Calculated properties

compound & space group & system & experimental value & functional & remark & result \\
\hline
Li2 P1 Sb1 Zn2 & R3m, #160 & - & - & SevenNet-0 (machine-learned potential) & - & volume 19.0 Å³/atom \\
Al2 As1 Bi3 Ga1 In1 & Pm, #6 & at 2 gigapascals & - & r2SCAN & without LO-TO splitting & highest zone-center phonon 325 cm-1 \\
C5 Nb2 Si3 & P3m1, #156 & - & - & MACE-MPA-0 (machine-learned potential) & - & shear modulus (Hill average) 70.86 GPa; Young's modulus (Hill average) 185.1 GPa; elastic constant C11 279.2 GPa; elastic constant C12 110.1 GPa; elastic constant C13 109.2 GPa; elastic constant C33 225.6 GPa \\
PdAuIn2 & P4/mmm & at 10 GPa & - & r2SCAN & - & lowest optical phonon at the zone centre (negative if imaginary) 72.21 cm⁻¹ \\
IST & Immm, #71 & at 0.5 gigapascals & - & HSE06 & - & density of states within about 0.2 eV of the Fermi level 0.253 states/eV per atom \\
Ge2 Mg3 Sr1 & Pn-3m, #224 & - & - & PBEsol & - & transverse speed of sound in a polycrystal 2.233 km/s; elastic Debye temperature 251.7 K \\
tetragonal Rh2CoSb & - & - & - & PBEsol & - & formation energy -0.18 eV/atom \\
Na3As & Pm-3m & - & Na3As (P63/mmc): formation enthalpy = -205 kJ/mol (single crystal, 298.15 K) & PET-OMAD-S (machine-learned potential) & - & formation energy -0.23 eV/atom \\
F6 Pd1 Sn1 & R-3m, #166 & - & - & PET-MAD-S 1.6 (machine-learned potential) & doubtful: the cell is unstable against strain in DFT & elastic constant C11 50.99 GPa; elastic constant C12 77.85 GPa; elastic constant C13 55.58 GPa; elastic constant C33 160.4 GPa; elastic constant C44 24.07 GPa \\
Ni3 Ru1 Si8 & Pm-3m, #221 & (001)-plane biaxial strain: +2.4% & - & HSE06 & - & theoretical band gap 0.00 eV \\
Ag1 Mg1 Y2 & Fm-3m, #225 & - & - & r²SCAN+SOC & - & formation energy -0.18 eV/atom \\
Ca1 Ge1 Pd1 Ru1 Si1 & C2221, #20 & - & - & r2SCAN & - & mean distance from Si to its 5 nearest neighbours 2.419 Å \\
In4AlAsN2Sb2 & Cm & - & - & r2SCAN & doubtful: the cell and its end members may not have kept one structure & energy of mixing from In4AlAs3Sb2 and In4AlN3Sb2 in the Cm structure 61.71 meV/atom \\
Ag3 Dy1 Ga2 & P6/mmm, #191 & in the DyCu3Ga2 lattice & - & LDA+U & doubtful: the cells may be in different spin or electronic states, so their differences needn't come from the stated change & magnetic moment 0.87 μB/atom \\
Cu2 Ni1 & P-3m1, #164 & - & - & r2SCAN & - & volume 11.0 Å³/atom \\
W2IrPt & Cmmm & - & - & PET-OMat-S (machine-learned potential) & - & formation energy -0.24 eV/atom \\